DFT results

| Crystal | Symmetry | Functional | Remark | Largest single-site spin moment (m$_{max}$) [μB] |
|---|---|---|---|---|
| indium titanium aluminum antimonide In$_{3}$TiAl$_{2}$Sb$_{6}$ | Pmm2 | HSE06 | - | 1.017 |
| lithium iridium oxide Li$_{3}$IrO$_{4}$ | Cmmm | r2SCAN | not the ground state | 0.898 |
| cesium vanadium fluoride Cs$_{2}$VF$_{4}$ | I4/mmm | r²SCAN+D3(BJ) | - | 2.408 |
| MgMn$_{3}$SeTe$_{3}$ | C2 | PBEsol | - | 4.147 |